Task: estimate the HSE06 result for TiWSi2 [Pmn21] (remark: doubtful: the average over energy may be far from the value at the Fermi level itself, and can even change the other way).
Answer: density of states within about 0.2 eV of the Fermi level 0.234 states/eV per atom

Task: estimate the HSE06 result for ordered AlAs0.75Sb0.25 [Pmm2] (at 1.5 gigapascals).
Answer: calculated band gap 1.43 eV

Q: What does PET-MAD-S 1.6 (machine-learned potential) give for strontium silver arsenide (Sr2AgAs) [Fm-3m]?
A: The shear modulus (Hill average) is 22.01 GPa, the Young's modulus (Hill average) is 55.33 GPa, the elastic constant C11 is 84.29 GPa, the elastic constant C12 is 14.80 GPa, the elastic constant C44 is 16.07 GPa and the Poisson's ratio (Hill average) is 0.257.

Task: estimate the r²SCAN+SOC result for CsRbThPbS4 [P2/m].
Answer: mean electron mass 0.76 m_e

Task: estimate the LDA result for intermetallic TiTaNbAl [F-43m] (constrained to the TiTaMoAl lattice) (remark: without LO-TO splitting).
Answer: top optical phonon 335 cm-1

Q: What does PBEsol give for BaPdSiGe2 [I4mm]?
A: The lowest optical phonon at the zone centre (negative if imaginary) is 110.5 cm⁻¹.

Task: estimate the r2SCAN result for intermetallic WRu2Ag [Cmcm].
Answer: density of states within about 0.2 eV of the Fermi level 0.961 states/eV per atom

Q: What does PET-OMat-S (machine-learned potential) give for TiTa5C6 [P-3m1]?
A: The bulk modulus is 304 GPa.

Task: estimate the HSE06 result for Cu2SiSe3 [Cmc21].
Answer: volume 21.1 Å³/atom

Q: What does PBEsol give for InAl6N7 [R3m] (-0.5% uniaxial strain along [0001])?
A: The volume is 11.1 Å³/atom.

Q: What does LDA give for intermetallic TiZr4Zn3 [P4/mmm] (remark: doubtful: it includes the strain energy of another functional's geometry)?
A: The energy of formation is -0.21 eV/atom.

Task: estimate the r²SCAN+rVV10 result for Sr3Ca3CoCu2Al3 [Cm] (at 2 gigapascals).
Answer: volume 28.3 Å³/atom